PBEsol+U run on calcium titanium trioxide (CaTiO3) in R-3, rhombohedral (remark: doubtful) finished: average electron effective mass = 2.82 m_0